SrAg6As2 [P4/mmm]
functional: GGA-PBEsol
electronic DOS in a window of about ±0.2 eV centered on the Fermi energy: 0.345 states/eV per atom
G$_{Hill}$: 26.73 GPa
Young's modulus (Voigt–Reuss–Hill average): 72.22 GPa
elastic stiffness c11: 111.2 GPa
elastic stiffness c12: 49.70 GPa
elastic stiffness c13: 72.87 GPa